First-principles data

a free-standing (111) film of 3 cation layers cut from brookite (Pbca) TiO2, indexed on a 9.2 × 5.4 × 5.1 Å cell, bare | PBEsol on r2SCAN+rVV10 geometries (remark: not checked against measurements; these methods wrongly put other TiO2 phases below rutile) | E − E_bulk(rutile, P42/mnm): 294.7 meV per cation | E_rel of the parent bulk (ref. bulk rutile, P42/mnm): -41.9 meV per cation